NaAgNb2O6 [R3], at 2 GPa by GLLB-SC => calculated direct gap E<sub>g</sub>,dir 4.250 eV
OsNi<sub>2</sub>Si [Fm-3m] by DFT (r2SCAN) => cell volume per atom 12 A^3/atom
Mn<sub>3</sub>Se<sub>2</sub> [P4mm], [100], [001] shear strain component = +6.75% by DFT (r2SCAN) => net magnetic moment μ 2.6 Bohr magnetons per atom
scandium orthoaluminate [R32], (10-10) biaxial strain, ε = +1.5% by hybrid DFT (HSE06) (remark: doubtful: the step to a band edge, which was taken from another method's bands, may not hold here) => calculated direct gap E<sub>g</sub>,dir 6.383 eV
Mn<sub>6</sub>IrNiN<sub>2</sub> [P4/mmm] by DFT (LDA) => formation energy per atom -0.3 eV per atom
Mg3SSeTe [P3m1], external pressure of 2 GPa by DFT (PBE) => electron effective mass m* 0.22 m_0
CrMnO<sub>4</sub> [Cmmm] by DFT (PBEsol) => a-axis length 6.206 Å, b lattice parameter 6.212 Å, unit cell dimension c 2.852 Å, D<sub>calc</sub> 5.163 g cm⁻³, average nearest-neighbor distance ⟨d<sub>NN</sub>⟩ 1.876 Å
NiO, sheet by RPBE => net magnetic moment μ 0.6 Bohr magnetons per atom
2H delafossite copper(I) aluminate by hybrid DFT (HSE06) => calculated direct gap E<sub>g</sub>,dir 3.947 eV
AlBN<sub>2</sub> [P3m1], external pressure of 5 GPa by MACE-MPA-0 (machine-learned potential) => cell volume per atom 8 A^3/atom
Sc<sub>3</sub>Al<sub>2</sub>BN<sub>6</sub> [C2/m] by MACE-MPA-0 (machine-learned potential) => cell volume per atom 11 A^3/atom
Al<sub>2</sub>Ga<sub>2</sub>P<sub>3</sub>As [Pm], +0.8% [100] uniaxial strain by DFT (LDA) => electron effective mass m* 0.25 m_0